Computed values

Task: estimate the HSE06 ΔSCF on r²SCAN+rVV10 geometries result for a C atom (in C7H5CoO2; bonded to H, 2 C and Co; one of 5 alike) of reacted CoCp(CO)2 (inserted into a surface Si-O bond) on dehydrated amorphous SiO2 with strained, exposed Si sites and 1.4 free OH/nm² (surface coverage 0.69 nm⁻²) (remark: its lab check passed, but had no case like this; one small patch, and a learned potential made the glass; the surface is metastable, as it has a lower form; other products may be lower).
Answer: core-level C 1s binding energy (from the vacuum level of the adsorbate-free surface, calibrated to one measured line) 291.17 eV